Relaxed structures from a DFT study of Cu on In's site at the P core of the 30° Shockley partial in InP (F-43m)

They can include metastable forms and reference structures, such as a clean host or a free molecule. Learned potentials proposed many of the starting structures, and made any amorphous part.

The defect in the dipole's cell (CuIn287P288, charge +1, net moment 1 μB), relaxed in r2SCAN:
576
Lattice="22.3452 -20.4671 0.9988 21.172 20.4671 -0.9253 0 0 16.707" pbc="T T T"
P 13.007 9.782 -0.401
P 27.522 9.79 -0.253
In 15.434 10.626 -0.278
In 29.905 10.721 -0.349
P 15.468 13.194 -0.259
In 17.964 3.832 -0.15
P 17.894 6.386 -0.224
P 25.146 6.378 -0.188
In 20.312 7.226 -0.187
In 27.546 7.244 -0.248
P 20.285 9.782 -0.207
In 22.701 10.628 -0.2
P 22.711 13.184 -0.164
In 17.897 14.039 -0.179
In 25.127 14.024 -0.195
P 22.811 2.967 -0.1
In 25.208 3.828 -0.123
P 17.967 16.602 -0.093
P 25.146 16.582 -0.113
In 20.398 17.467 -0.065
In 15.852 0.429 0.04
In 22.94 0.415 0.037
P 13.521 -0.497 0.145
P 18.294 -3.828 0.209
In 20.696 -2.986 0.176
In 13.488 -3.065 0.302
In 27.992 -2.994 0.252
P 30.525 -7.24 0.399
P 32.971 -3.755 0.388
Cu 11.164 -6.543 0.461
In 32.945 -6.349 0.493
P 11.272 -4.269 0.539
P 8.966 -7.238 0.638
In 6.377 -3.033 0.748
In 35.415 -2.966 0.829
P 6.402 -0.464 0.877
In 4.074 0.457 0.991
P 42.944 -0.438 1.085
In 40.554 0.433 1.138
P 35.646 -0.412 1.23
P 4.414 2.994 1.241
In 6.872 3.809 1.306
P 6.924 6.371 1.422
In 35.955 3.942 1.495
P 35.966 6.478 1.537
P 9.993 -0.691 1.641
In 9.36 7.191 1.62
P 11.892 2.91 1.723
P 33.546 3.16 1.715
In 31.139 7.319 1.699
P 31.119 9.851 1.717
In 11.794 10.655 1.669
In 14.3 3.815 1.848
P 14.244 6.376 1.767
P 28.762 6.401 1.834
P 16.653 9.786 1.822
In 26.314 10.635 1.837
In 28.803 3.853 1.901
P 21.525 6.377 1.909
In 16.667 7.225 1.853
In 23.935 7.228 1.9
P 23.906 9.781 1.886
In 19.075 10.631 1.88
P 19.097 13.192 1.912
P 26.338 13.185 1.872
In 21.518 14.041 1.931
P 19.185 2.976 1.96
P 26.422 2.97 1.97
In 21.594 3.823 1.978
P 21.573 16.601 2.02
In 23.992 17.46 1.996
P 31.311 -0.452 2.078
P 24.179 -0.445 2.125
In 12.244 0.393 2.146
In 19.348 0.426 2.143
In 26.569 0.42 2.097
In 33.546 0.683 2.138
In 21.944 -16.616 2.236
P 16.951 -0.424 2.191
P 19.529 -17.478 2.276
P 22.004 -14.059 2.326
In 24.424 -13.213 2.337
P 19.57 -7.23 2.35
In 21.982 -6.392 2.34
P 21.928 -3.837 2.268
In 17.094 -2.979 2.301
In 24.338 -2.997 2.28
In 17.205 -13.163 2.382
P 24.442 -10.653 2.37
P 17.191 -10.618 2.411
In 19.601 -9.782 2.367
In 26.864 -9.816 2.419
P 26.855 -7.252 2.391
P 12.207 -7.126 2.427
In 14.65 -6.388 2.408
P 14.708 -3.832 2.408
P 29.238 -3.842 2.372
In 10.012 -3.179 2.447
In 31.66 -2.988 2.426
In 12.32 -9.683 2.501
In 29.276 -6.409 2.468
P 31.726 -10.696 2.566
P 34.164 -7.23 2.607
In 7.598 -6.478 2.647
In 36.6 -6.415 2.82
P 7.588 -3.916 2.779
In 7.849 0.396 2.803
P 36.661 -3.846 2.901
In 39.112 -3.013 3.002
P 2.97 -0.444 3.095
In 0.585 0.434 3.146
P 39.36 -0.457 3.216
In 36.999 0.427 3.291
P 8.142 2.907 3.38
P 37.111 2.992 3.544
In 34.76 7.338 3.629
In 10.595 3.713 3.75
P 10.585 6.301 3.731
In 32.342 4.02 3.808
P 32.344 6.534 3.791
In 13.001 7.203 3.838
P 13.006 9.781 3.777
In 29.928 10.674 3.825
In 27.551 7.251 3.925
P 27.526 9.798 3.921
In 15.432 10.63 3.901
P 15.46 13.199 3.921
P 15.527 2.969 3.975
P 30.018 2.989 3.982
In 17.951 3.817 4.032
P 17.888 6.375 3.954
P 25.152 6.381 3.987
In 20.306 7.224 3.99
P 20.287 9.782 3.969
In 22.703 10.635 3.975
P 22.728 13.195 4.008
In 17.889 14.037 4.003
In 25.147 14.048 3.967
P 22.816 2.969 4.075
In 25.212 3.828 4.052
P 17.948 16.6 4.098
P 25.203 16.61 4.057
In 20.376 17.46 4.117
P 27.737 -0.458 4.222
P 20.589 -0.438 4.218
In 15.659 0.421 4.241
In 22.98 0.418 4.207
In 30.096 0.429 4.161
P 23.131 -17.476 4.323
In 25.558 -16.62 4.334
In 18.342 -16.603 4.376
P 25.627 -14.062 4.43
In 20.801 -13.197 4.419
P 23.202 -7.243 4.435
In 18.341 -6.389 4.43
P 25.565 -3.85 4.388
P 18.316 -3.836 4.382
In 20.716 -2.991 4.352
In 27.98 -3.006 4.434
P 13.224 -0.437 4.376
P 18.388 -14.048 4.457
In 28.056 -13.224 4.5
P 28.088 -10.658 4.519
P 20.808 -10.641 4.453
In 15.979 -9.772 4.505
In 23.224 -9.8 4.454
P 15.928 -7.227 4.478
In 25.621 -6.409 4.467
In 13.472 -2.992 4.476
P 13.562 -10.586 4.56
In 30.515 -9.815 4.634
P 30.528 -7.236 4.576
In 11.122 -6.359 4.617
P 32.985 -3.757 4.564
In 32.949 -6.351 4.67
P 11.058 -3.768 4.703
P 8.733 -7.25 4.794
In 6.459 -3.02 4.895
In 35.445 -3.001 4.992
P 6.741 -0.453 4.997
In 4.3 0.416 5.13
P 42.878 -0.445 5.279
In 40.499 0.439 5.346
In 33.549 0.677 5.322
P 35.786 -0.459 5.382
P 4.447 2.974 5.406
In 6.89 3.801 5.461
In 35.967 3.945 5.64
P 6.934 6.368 5.585
P 35.964 6.485 5.705
In 9.365 7.193 5.789
In 11.795 10.658 5.845
P 11.842 2.882 5.931
P 33.567 3.139 5.852
P 14.231 6.356 5.949
In 31.135 7.313 5.904
P 31.128 9.846 5.91
In 14.273 3.789 6.037
P 28.756 6.401 6.011
In 16.657 7.213 6.029
P 16.65 9.777 5.996
In 26.311 10.626 6.016
P 19.19 2.975 6.133
P 26.417 2.968 6.148
In 28.797 3.853 6.056
P 21.526 6.377 6.083
In 23.935 7.225 6.073
P 23.903 9.778 6.061
In 19.073 10.625 6.055
P 19.101 13.187 6.085
P 26.302 13.176 6.06
In 21.522 14.041 6.101
P 31.439 -0.406 6.228
In 21.598 3.823 6.152
P 21.581 16.601 6.186
In 23.998 17.471 6.153
P 16.971 -0.436 6.288
P 24.165 -0.447 6.322
In 19.362 0.424 6.277
In 26.55 0.418 6.304
In 21.933 -16.61 6.417
P 19.516 -17.473 6.457
P 21.998 -14.054 6.503
In 24.417 -13.202 6.515
P 24.442 -10.644 6.546
In 19.601 -9.781 6.544
P 19.562 -7.229 6.526
In 21.978 -6.395 6.517
P 14.71 -3.853 6.539
P 21.926 -3.839 6.455
P 29.255 -3.828 6.545
In 17.098 -2.989 6.458
In 24.335 -3 6.462
In 17.206 -13.164 6.555
P 17.188 -10.617 6.589
In 26.866 -9.809 6.599
P 26.86 -7.245 6.567
In 14.748 -6.408 6.591
In 29.283 -6.398 6.645
In 31.676 -2.952 6.592
In 12.105 0.394 6.57
P 31.728 -10.695 6.74
In 12.371 -9.801 6.682
P 12.349 -7.262 6.676
P 34.164 -7.228 6.786
In 7.535 -6.455 6.9
In 9.933 -3.108 6.923
In 36.598 -6.409 7.006
P 7.532 -3.908 7.003
P 36.649 -3.838 7.1
In 39.095 -2.996 7.189
P 3.004 -0.431 7.186
In 7.685 0.433 7.232
In 0.612 0.435 7.267
P 39.28 -0.433 7.423
In 36.905 0.493 7.526
P 8.092 2.956 7.581
P 37.091 3.037 7.728
P 9.935 -0.635 7.753
In 34.764 7.309 7.823
In 10.562 3.735 7.947
P 10.575 6.317 7.91
In 32.349 3.92 7.966
P 32.36 6.461 7.963
In 12.997 7.207 8.015
P 13.007 9.784 7.953
In 29.911 10.649 8.012
P 15.556 2.973 8.148
P 17.895 6.388 8.13
In 27.541 7.233 8.107
P 20.285 9.783 8.147
P 27.513 9.782 8.1
In 15.435 10.627 8.076
P 15.471 13.196 8.095
P 29.999 3.005 8.153
In 17.967 3.834 8.204
In 25.207 3.824 8.231
P 25.141 6.376 8.165
In 20.313 7.227 8.166
In 22.7 10.628 8.153
P 22.705 13.184 8.191
In 17.9 14.04 8.175
In 25.115 14.032 8.159
P 25.135 16.587 8.241
In 30.183 0.47 8.287
P 22.809 2.966 8.254
P 17.969 16.604 8.261
In 20.401 17.467 8.29
P 20.539 -0.433 8.402
P 27.807 -0.443 8.384
In 15.859 0.438 8.395
In 22.94 0.413 8.391
P 23.14 -17.476 8.49
In 25.568 -16.62 8.493
In 20.699 -2.986 8.53
P 13.523 -0.483 8.501
In 18.339 -16.598 8.559
P 25.631 -14.062 8.596
P 18.385 -14.043 8.636
In 20.8 -13.195 8.599
P 20.809 -10.639 8.63
In 23.225 -9.798 8.633
P 23.204 -7.24 8.611
In 18.356 -6.386 8.623
In 25.624 -6.404 8.642
P 18.295 -3.83 8.563
P 25.577 -3.844 8.564
In 27.991 -2.996 8.605
In 28.062 -13.234 8.668
P 28.089 -10.665 8.694
In 15.982 -9.78 8.692
P 15.949 -7.229 8.689
P 32.972 -3.755 8.741
In 13.551 -3.04 8.654
P 13.57 -10.614 8.78
In 30.515 -9.819 8.81
P 30.525 -7.239 8.753
In 11.178 -6.566 8.831
In 32.945 -6.348 8.847
P 11.229 -4.052 8.859
P 8.739 -7.282 8.975
In 6.357 -3.015 9.097
In 35.417 -2.965 9.182
P 6.396 -0.45 9.231
In 4.064 0.46 9.346
P 42.945 -0.437 9.438
In 40.554 0.434 9.492
P 35.648 -0.41 9.582
P 4.408 2.997 9.595
In 6.864 3.821 9.661
P 6.922 6.38 9.777
In 35.957 3.938 9.852
P 35.967 6.474 9.902
P 9.979 -0.649 9.997
In 9.36 7.192 9.975
In 11.794 10.656 10.023
P 11.893 2.915 10.076
P 33.546 3.158 10.07
P 14.245 6.379 10.121
In 31.141 7.303 10.058
P 31.133 9.837 10.083
In 14.302 3.819 10.203
P 28.76 6.396 10.189
In 16.668 7.226 10.207
P 16.654 9.788 10.176
P 23.905 9.78 10.239
In 19.076 10.632 10.234
In 26.314 10.63 10.199
P 26.315 13.182 10.234
P 19.184 2.974 10.314
P 26.421 2.968 10.324
In 21.593 3.822 10.332
In 28.803 3.848 10.256
P 21.524 6.377 10.263
In 23.933 7.226 10.255
P 19.101 13.193 10.268
In 21.522 14.042 10.292
P 31.311 -0.453 10.432
P 21.575 16.602 10.377
In 23.994 17.462 10.359
P 16.95 -0.428 10.546
P 24.179 -0.446 10.479
In 12.245 0.402 10.506
In 19.348 0.424 10.498
In 26.569 0.418 10.451
In 33.546 0.681 10.492
P 19.526 -17.476 10.629
In 21.942 -16.615 10.589
P 21.928 -3.838 10.623
In 24.337 -2.998 10.634
P 22.001 -14.058 10.678
In 17.206 -13.167 10.739
In 24.422 -13.213 10.691
P 24.44 -10.653 10.723
In 19.605 -9.782 10.723
P 26.853 -7.253 10.743
P 19.572 -7.23 10.713
In 21.984 -6.393 10.695
P 29.237 -3.843 10.725
In 17.098 -2.983 10.658
P 17.195 -10.621 10.772
In 26.863 -9.817 10.773
In 14.748 -6.406 10.799
In 29.274 -6.41 10.821
P 14.709 -3.848 10.768
In 31.66 -2.989 10.78
P 31.726 -10.695 10.92
In 12.378 -9.804 10.91
In 9.975 -3.118 10.854
P 12.354 -7.265 10.958
P 34.164 -7.23 10.96
In 7.55 -6.445 11.085
P 7.567 -3.894 11.135
In 36.601 -6.415 11.173
In 7.832 0.413 11.165
P 36.662 -3.845 11.254
In 39.113 -3.014 11.356
P 2.97 -0.443 11.453
In 0.584 0.434 11.502
P 39.362 -0.458 11.57
In 37.001 0.426 11.646
P 8.137 2.918 11.733
P 37.111 2.99 11.901
In 34.769 7.318 12.013
In 10.595 3.712 12.107
P 10.585 6.3 12.086
P 13.006 9.78 12.13
In 32.342 4.016 12.165
P 32.346 6.529 12.151
In 13.001 7.202 12.192
In 29.931 10.663 12.193
P 15.526 2.965 12.328
P 30.018 2.987 12.337
P 17.887 6.374 12.308
P 25.152 6.379 12.341
In 20.306 7.223 12.345
In 27.551 7.248 12.282
P 20.288 9.783 12.323
P 27.526 9.795 12.277
In 15.431 10.63 12.255
In 22.704 10.635 12.331
P 15.459 13.199 12.275
P 22.816 2.968 12.429
In 17.95 3.815 12.386
In 25.211 3.827 12.407
P 22.736 13.195 12.37
In 17.889 14.037 12.357
In 25.158 14.046 12.351
P 25.209 16.609 12.419
In 30.096 0.428 12.515
P 17.949 16.599 12.451
In 20.377 17.46 12.473
P 27.736 -0.459 12.576
P 20.589 -0.438 12.572
In 15.657 0.418 12.597
In 22.98 0.418 12.561
P 23.129 -17.475 12.677
In 18.342 -16.603 12.732
In 25.556 -16.619 12.69
P 25.565 -3.851 12.742
P 18.316 -3.837 12.74
In 20.715 -2.991 12.707
P 13.222 -0.445 12.728
P 25.626 -14.061 12.784
P 18.388 -14.048 12.815
In 20.801 -13.197 12.774
P 20.807 -10.641 12.811
In 23.224 -9.8 12.809
P 23.202 -7.243 12.791
In 18.354 -6.391 12.807
In 25.621 -6.41 12.821
In 13.475 -3.001 12.845
In 27.98 -3.007 12.788
In 28.055 -13.224 12.858
P 28.087 -10.659 12.874
In 15.986 -9.775 12.872
P 15.951 -7.232 12.885
P 30.527 -7.236 12.929
P 32.984 -3.757 12.918
P 13.584 -10.617 12.985
In 30.514 -9.815 12.988
In 32.948 -6.351 13.023
In 11.155 -6.399 13.077
P 11.067 -3.799 13.057
P 8.748 -7.26 13.16
In 6.467 -3.025 13.281
In 35.444 -3.002 13.345
P 6.742 -0.458 13.357
In 4.301 0.414 13.491
P 42.878 -0.445 13.634
P 35.786 -0.461 13.736
In 40.5 0.438 13.701
In 33.548 0.675 13.677
P 4.448 2.972 13.761
In 6.893 3.795 13.824
P 6.934 6.362 13.942
In 35.97 3.938 14.004
P 35.971 6.473 14.083
In 9.364 7.192 14.144
P 33.568 3.136 14.209
In 11.794 10.657 14.199
P 11.841 2.869 14.284
P 14.229 6.351 14.302
In 31.136 7.326 14.259
P 16.649 9.775 14.349
P 31.13 9.852 14.274
In 14.27 3.782 14.392
In 28.797 3.856 14.41
P 21.527 6.376 14.437
P 28.759 6.403 14.366
In 16.655 7.211 14.383
In 23.936 7.225 14.428
P 23.904 9.778 14.415
In 19.073 10.624 14.409
In 26.312 10.627 14.378
P 19.101 13.186 14.439
P 26.344 13.175 14.427
P 19.19 2.974 14.487
P 26.418 2.969 14.502
In 21.597 3.823 14.506
In 21.522 14.04 14.459
P 21.582 16.6 14.541
In 24.001 17.468 14.515
P 16.97 -0.439 14.641
P 31.438 -0.407 14.582
In 19.36 0.423 14.631
P 24.165 -0.447 14.675
In 26.551 0.419 14.658
P 19.516 -17.474 14.812
In 21.933 -16.611 14.772
P 21.927 -3.839 14.809
In 17.085 -2.995 14.815
In 24.335 -2.999 14.816
P 21.999 -14.055 14.858
In 17.208 -13.162 14.916
In 24.417 -13.202 14.87
P 24.442 -10.644 14.9
In 19.601 -9.782 14.905
P 19.571 -7.229 14.897
P 26.861 -7.245 14.921
In 21.982 -6.394 14.877
P 14.704 -3.858 14.904
P 29.254 -3.828 14.899
In 31.675 -2.953 14.945
In 12.097 0.376 14.927
P 17.191 -10.617 14.958
In 26.866 -9.809 14.954
In 14.653 -6.422 14.959
In 29.284 -6.398 14.998
P 31.727 -10.696 15.094
In 12.346 -9.701 15.054
P 34.162 -7.229 15.139
P 12.25 -7.179 15.223
In 7.612 -6.499 15.332
In 9.988 -3.216 15.336
In 36.596 -6.41 15.359
P 7.556 -3.941 15.369
P 36.647 -3.839 15.454
In 39.094 -2.998 15.542
P 3.004 -0.434 15.543
In 0.613 0.434 15.622
In 7.711 0.401 15.59
P 39.281 -0.436 15.777
In 36.906 0.487 15.881
P 8.103 2.933 15.936
P 9.95 -0.705 16.103
P 37.096 3.029 16.088
In 34.753 7.339 16.179
In 10.566 3.73 16.3
In 32.349 3.927 16.32
P 10.576 6.313 16.264
P 32.358 6.467 16.318
In 12.997 7.205 16.368
P 15.554 2.967 16.501
P 30 3.007 16.507
In 30.183 0.472 16.64
P 27.807 -0.442 16.737
P 23.141 -17.477 16.844
In 25.57 -16.622 16.848
P 20.54 -0.432 16.756
In 18.341 -16.599 16.915
P 25.632 -14.064 16.95
P 25.577 -3.843 16.917
P 18.39 -14.046 16.992
In 20.802 -13.196 16.954
In 28.063 -13.236 17.024
P 28.09 -10.667 17.048
P 20.813 -10.641 16.987
In 15.962 -9.761 17.048
In 23.227 -9.798 16.988
P 15.924 -7.214 17.042
P 23.21 -7.241 16.968
In 18.331 -6.385 16.977
In 25.627 -6.403 16.997
P 13.55 -10.585 17.133
In 30.515 -9.819 17.164
